First-principles data

According to r2SCAN, monoclinic C2NOTi4 (space group No. 10) has a reflectivity at 450 nm of 30 %, a reflectivity at 550 nm of 31 %, a reflectivity at 633 nm of 46 % and a reflectivity at 650 nm of 50 %.
According to r2SCAN, rhombohedral Bi6O12Te (space group No. 148) has an avg. Bader vol. (Bi) of 19.2 Å^3, an avg. Bader vol. (Te) of 8.8 Å^3 and an avg. Bader vol. (O) of 14.5 Å^3.
At the r2SCAN level, Nb3InSn (space group P21/m) shows a real part of the dielectric constant at a wavelength of 633 nm of 7.0 and an absorptive part ε2 of the complex permittivity for 633 nm light of 22.
According to r2SCAN, AuSc3N2 (space group P63/mmc) has a magnetic polarization J of 0.077 T and a spin polarization at the Fermi level of -20 %.
At the r2SCAN level, orthorhombic PdRh3Si2 (space group No. 26) shows a σ_abs/V for a small spherical nanoparticle in water at λ = 400–700 nm of 17 μm²/μm³ and a σ_abs/V for a small spherical nanoparticle in water at λ = 700–1350 nm of 5.1 μm²/μm³.
According to r²SCAN+rVV10, gadolinium-155 Mössbauer spectra of monoclinic C6H9GdO9 (space group No. 4) has an isomer shift δ at the Gd site referred to a source embedded in SmPd3 of 0.60 mm/s, a quadrupole coupling eQV_zz at the Gd site of -1.95 mm/s, a principal EFG component Vzz at the Gd site of -4.44 ×10²¹ V/m² and an electric field gradient asymmetry η at the gadolinium nucleus of 0.58.
At the r2SCAN level, tetragonal CuFe2Pt9 (space group No. 123) shows a site-resolved magnetic moment (Fe) of 3.54 μB and a site-resolved magnetic moment (Cu) of -0.05 μB.
At the r2SCAN level, rhombohedral Hf2NZn (space group No. 166) shows a principal EFG component Vzz at the Hf site of 10.9 ×10²¹ V/m², an electric field gradient asymmetry η at the hafnium nucleus of 0.00, an unsigned quadrupole coupling constant (QCC) of Hf of 888 MHz, a highest NQR transition frequency for Hf of 190 MHz, a principal EFG component Vzz at the Zn site of -11.0 ×10²¹ V/m² and an electric field gradient asymmetry η at the zinc nucleus of 0.00.
According to r²SCAN+U, monoclinic FeLaNaO6W (space group No. 4) has a m*_DOS (electrons) of 13 m_0, a conduction band effective density of states Nc at room temperature of 1.2e+21 cm⁻³, a spacing of the two lowest conduction bands in the spin channel of the CBM of 0.00 eV, a mh* of 6.6 m_0, a hole DOS mass mdh of 15 m_0 and an effective density of states in the valence band at room temperature of 1.5e+21 cm⁻³.
According to r2SCAN, tetragonal GdLaO2Sb2Zn2 (space group No. 99) has a hole effective mass in the ab plane of 0.24 m_0 and a hole effective mass along the c axis of 1.7 m_0.
At the r2SCAN level, triclinic IrO8RhSr2 (space group No. 2) shows a hole effective mass mh* at 4° from [010] of 0.74 m_0, an effective mass of holes in a direction inclined at 26° to [1−11] of 4.9 m_0 and a mh* (18° from c*) of 11 m_0.
At the r²SCAN+rVV10 level, orthorhombic AgCl4Sr (space group No. 59) shows a bare plasma frequency ωpl of 2.29 eV, a √⟨v_F²⟩ of 6.62 ×10⁵ m/s, a bulk resistivity × electron mean free path of 61.8 ×10⁻¹⁶ Ω m², a plasma frequency along the direction where it is lowest of 0.22 eV, a Drude plasma energy (maximum over directions) of 3.96 eV and a resistivity–mean free path product along the best axis of 20.8 ×10⁻¹⁶ Ω m².
According to r2SCAN, monoclinic Ag5Ba2PmS6 (space group No. 12) has a hole effective mass along the b axis of 0.59 m_0, an effective mass of holes in a direction inclined at 19° to [10−1] of 1.5 m_0 and an effective mass of holes in a direction inclined at 7° to [101] of 2.5 m_0.
According to r2SCAN, tetragonal LaNRu2Si2 (space group No. 139) has an unscreened free-carrier plasma energy ħω_p of 2.71 eV, a lowest plasmon frequency of 17.30 eV, an opaque-surface solar absorptance α_sol of 53 %, a daylight transmittance of a 10 nm film of 32 %, a hyperbolic bandwidth of 0.00 eV and an absorptive part ε2 of the interband dielectric function averaged from 800 to 2500 nm of 25.
At the r2SCAN level, monoclinic O6Se2SrZn (space group No. 14) shows a m*_DOS (electrons) of 12 m_0, a conduction band effective density of states Nc at room temperature of 1.1e+21 cm⁻³, a splitting between the lowest and second-lowest conduction bands of 0.00 eV, a mh* of 7.7 m_0, a hole DOS mass mdh of 11 m_0 and an effective density of states in the valence band at room temperature of 8.9e+20 cm⁻³.
At the r²SCAN+rVV10 level, monoclinic Ag2Br2IRb (space group No. 11) shows a shear elastic modulus of 6.2 GPa, a modulus of elasticity of 16.2 GPa, a Poisson ratio of 0.31, a crystal density of 5.08 g/cm3, an incompressibility K of 13.5 GPa and an AU of 0.48.
According to r2SCAN, cubic CaH4MgNi (space group No. 198) has a bulk elastic modulus of 51 GPa.
At the r2SCAN level, Mg3Ag5In (space group P63/mcm) shows a Mg–Ag nearest-neighbor distance of 2.65 angstrom, a smallest silver–silver separation d_min of 2.88 angstrom and a smallest indium–indium separation d_min of 2.88 angstrom.
According to r2SCAN, rhombohedral Ba3O9W2 (space group No. 167) has an avg. Bader vol. (Ba) of 22.9 Å^3, an avg. Bader vol. (W) of 8.8 Å^3 and an avg. Bader vol. (O) of 13.6 Å^3.
At the r2SCAN level, RbLiPu2S4 (space group Cmcm) shows a site-resolved magnetic moment (Pu) of 4.73 μB.
According to r²SCAN with spin–orbit coupling, monoclinic KNaPt(CN)4·3H2O (space group No. 9) has a valence-band spin splitting Δv of 1 meV and a SOC-induced conduction-band spin splitting of 0.00 meV.
According to r²SCAN+U+rVV10, molysite (Cl3Fe) (space group No. 148) has a me* in the ab plane of 7.9 m_0.
At the r2SCAN level, tetragonal Cr3FeNi12 (space group No. 123) shows an avg. Bader vol. (Cr) of 9.7 Å^3, an avg. Bader vol. (Fe) of 10.0 Å^3 and an avg. Bader vol. (Ni) of 11.3 Å^3.
According to r²SCAN+rVV10, monoclinic C6H9N3O5S (space group No. 9) has an average Bader charge of C of 0.02 e, an average Bader charge of H of 0.33 e, an average Bader charge of O of -0.90 e, an average Bader charge of N of -0.60 e and an average Bader charge of S of 3.23 e.